First-principles data

Rb3CdH5 (I4/mcm) (+2.4% biaxial strain in the (001) plane) was studied in r2SCAN, where its lattice constant a equals 8.150 angstrom, its unit cell dimension c equals 11.94 angstrom, its volumetric mass density equals 3.130 g/cm3, its average nearest-neighbor distance ⟨dNN⟩ equals 2.325 angstrom, its shortest Rb nearest-neighbour distance equals 2.904 angstrom and its longest Rb bond length in the first coordination shell equals 3.391 angstrom.
Within r2SCAN, CaPdO₃ (Cmcm) is found to have a lattice constant a of 3.096 angstrom, a lattice constant b of 9.829 angstrom, a unit cell dimension c of 7.368 angstrom, a volumetric mass density of 5.763 g/cm3, an average nearest-neighbor distance ⟨dNN⟩ of 2.068 angstrom and a mean bond length at the Ca site for 8-fold coordination of 2.421 angstrom.